Calculated properties

LaCoSi2 in No. 63 | MS1 | calculated band gap 0.0 eV
GaGe2P in No. 122 | DFT-HSE06 | calculated band gap 1.1 eV